First-principles data

| Crystal | Symmetry | Case | Functional | Remark | Result |
|---|---|---|---|---|---|
| magnesia | Fm-3m | F replacing O (F_{O}), chemical potentials referenced to the elemental phases | r2SCAN with HSE06 band edges | not checked against measurements | formation energy with the Fermi level at midgap -0.24 eV; most stable charge state with the Fermi level at midgap 1 e |
| tausonite (STO) | - | C replacing Sr (C_{Sr}), chemical potentials referenced to the elemental phases | HSE06 | not checked against measurements | formation energy with the Fermi level at midgap 4.93 eV; most stable charge state with the Fermi level at midgap 2 e; defect formation energy ΔHD,q (q = +2, EF = EV) 1.60 eV |
| ordered InAs0.25P0.75 | P-43m | Zn in an interstitial position (Zn_{i}), ordered structure, atoms exchanged with the bulk elements | r2SCAN+rVV10 with HSE06 band edges | a lower state may be missing; not checked against measurements | formation energy with the Fermi level at midgap 1.14 eV; most stable charge state with the Fermi level at midgap 2 e |
| h-boron nitride | P6_3/mmc | Ba replacing B (Ba_{B}), chemical potentials referenced to the elemental phases | rev-vdW-DF2 with HSE06 band edges | not converged with the cell's size; not checked against measurements | formation energy with the Fermi level at midgap 6.12 eV; most stable charge state with the Fermi level at midgap -1 e |